Calculated properties

DFT-PBEsol gives Be2FrBO3F2 (No. 155) (+2% equibiaxial strain in (0001), other strain components zero) a lowest ω_opt(Γ) (< 0 if imaginary) of 58.50 cm-1, a ⟨ε_∞⟩ of 2.394, an orientationally averaged refractive index in the long-wavelength limit of 1.547 and a n_e − n_o of -0.067.